MgCd₂O₃ in Cc
functional: HSE06
computed smallest direct gap: 2.005 eV

Hg₄SSe₃ in Cm
functional: LDA
remark: doubtful: it includes the strain energy of another functional's geometry
heat of formation: -0.18 eV atom⁻¹

β-HgS
functional: PBEsol
highest Gamma-point phonon wavenumber of the calculated cell: 271.2 cm⁻¹

BaGe₂Br₆ in C2/m, in the PbGe₂Br₆ lattice
functional: DD-RSH-CAM
computed E_gap: 3.93 eV